Computed values

| Compound | Case | Functional | Remark | Result |
|---|---|---|---|---|
| CH₃OH* dissociating to CH₃O* + H* on Ir(111) at 2.5 Me-amd/nm² | 1.61 nm² cell, Me-amd: N,N'-dimethylacetamidinate | RPBE//rev-vdW-DF2 | any barrier to entering the layer is left out | energy of the transition state relative to the gas-phase reactant 0.87 eV |
| reaction Ru(cymene)(chd)* → Ru(cymene)* + chd* on Ru(10-15) precovered with 5.9 O per nm² | 1.69 nm² cell, chd: 1,3-cyclohexadiene, cymene: p-cymene | rev-vdW-DF2 | this method missed its lab check on clean surfaces' barriers; the barrier may be far too high, as the path may not begin at the reactant's lowest pose; the layer rearranges into a higher form than its reference, and a lower one may exist; the search may have missed a lower arrangement of the layer | energy of the transition state relative to the gas-phase reactant -2.52 eV; energy of the transition state less that on the clean surface, both relative to the gas 2.66 eV |
| reaction Mo(CH2CHCH2)Cp(CO)2* → Mo(CH2CHCH2)(CO)2* + (Cp)* on Mo(321) precovered with 1.8 (Cp) per nm² | 1.67 nm² cell | optB88-vdW//rev-vdW-DF2 | the same calculation in rev-vdW-DF2 missed its lab check on clean surfaces' barriers; the barrier may be far too high, as the path may not begin at the reactant's lowest pose; a lower path, on which other bonds change too, may exist; only an estimate, as no saddle converged | energy of the transition state relative to the gas-phase reactant -0.09 eV |